DFT results

r2SCAN+rVV10 predicts that Rb2AgTaTe4 in Fddd has a number of 4p electrons per rubidium atom in filled states of 6.0, a normalized first moment of the occupied Rb 4p projected density of states about the VBM of -11.16 eV, a number of 4d electrons per silver atom in filled states of 9.8, a normalized first moment of the occupied Ag 4d projected density of states about the VBM of -4.05 eV, a number of 5d electrons per tantalum atom in filled states of 3.9 and a normalized first moment of the occupied Ta 5d projected density of states about the VBM of -2.16 eV.